First-principles data

MeSO3H adsorbed on bare TiN(100), coverage 0.86 per nm², intact by vdW-DF2 (remark: the same calculation in r2SCAN+rVV10 missed its lab check; at best metastable, as a reacted form is lower in r2SCAN+rVV10) => electronic adsorption energy ΔE_ads, exothermic negative -0.76 eV
gaseous MoCl2(NCMe)2, name: bis(acetonitrile)dichloromolybdenum by ωB97M-V//ωB97X-D3(BJ) => Mo(4d) character of the hole left by vertical ionisation 70 %, Cl(3p) character of the hole left by vertical ionisation 28 %, hole-orbital RMS radius (vertical ionisation) 1.6 angstrom
clean NiAl(110), surface Al atom (bonded to 6 Ni and 3 Al, and to F of the adsorbate; 0.1 Å above the adsorbate-free surface's top heavy atom) beside reacted ClF3 (split into Cl (on Al and Ni) and 3 × F (on Al)), 1.08 nm⁻² coverage by RPBE ΔSCF on r²SCAN+rVV10 geometries (remark: its lab check passed, but had no case like this; other products may be lower) => binding energy offset of the aluminum 2p3/2 photoemission peak from the substrate's own peak 0.46 eV
reaction Al(N(CH3)2)(hfac)* → Al(N(CH3)2)* + hfac* on Al-terminated θ-CuAl2(001), hfac: hexafluoroacetylacetonate by harmonic transition-state theory on optB88-vdW//rev-vdW-DF2 (remark: the same calculation in rev-vdW-DF2 missed its lab check on barriers; the surface itself rearranges; the barrier may be too low, as DFT didn't follow the whole path; the barrier may be far too high, as the path may not begin at the reactant's lowest pose) => common logarithm of the rate constant of the back reaction in s⁻¹ per site, at 300 °C and unit coverages 7.0
slab model of the orthorhombic Pca21 Hf0.5Zr0.5O2 (111) surface (free-standing, 4 cation layers), adsorbate-free, polar along c, Hf and Zr ordered in alternate layers by r²SCAN+rVV10 (remark: not checked against measurements) => separation of cation layers 1 and 2 (layer 1 at the face with positive polarization charge) 2.955 angstrom, separation of cation layers 2 and 3 (layer 1 at the face with positive polarization charge) 2.961 angstrom, separation of cation layers 3 and 4 (layer 1 at the face with positive polarization charge) 2.951 angstrom
amorphous multicomponent oxide with In, Ga and Zn cations in a mole ratio of 2:1:2, Zn atom (bonded to 4 O; 3.46 Å from the defect) at interstitial H (charge -1; as H on metal; nearest metals Zn at 1.6 Å, In at 2.0 Å, Zn at 2.8 Å, Zn at 3.5 Å and Zn at 3.6 Å) by HSE06 on r²SCAN geometries (remark: such values missed their lab check; a learned potential made the glass; usually not the lowest form at this charge) => QCC C_Q for Zn-67 20.0 MHz
LaAuSb in P63/mmc, hexagonal, cell and coordinates from the r²SCAN meta-GGA by LAK + Boltzmann transport with a constant mean free path (remark: not checked against measurements; without dispersion, so weakly bound layers or chains may lie too far apart; its Fermi surface is small, so slight doping could change this greatly) => orbital magnetoresistance with the field perpendicular to the current (three-axis average, field × mean free path = 100 T nm) 16 %, orbital magnetoresistance with the field perpendicular to the current (three-axis average, field × mean free path = 1000 T nm) 380 %, orbital contribution to the longitudinal magnetoresistance at Bλ = 100 T nm, averaged over x, y and z 5.5 %, orbital contribution to the longitudinal magnetoresistance at Bλ = 1000 T nm, averaged over x, y and z 29 %
vacant N site near the interface of Si3N4 on both polar faces of Al0.25Ga0.75N, 3.7 Å deep in a-Si3N4 on N-face Al0.25Ga0.75N (000-1), interface 2, 3 Si neighbours by HSE06 hybrid DFT (remark: one site in one model; a metastable level; includes a wider rearrangement of the stack; the carrier is trapped on other atoms nearby; not converged with the cell's size; this method missed its lab check) => +1/0 trap level above the Al0.25Ga0.75N valence band edge 1.53 eV, E_CBM(Al0.25Ga0.75N) − ε(+1/0) 2.19 eV, +1/0 CTL referenced to the VBM of amorphous Si3N4 0.89 eV, E_C − E_t (+1/0, a-Si3N4) 3.55 eV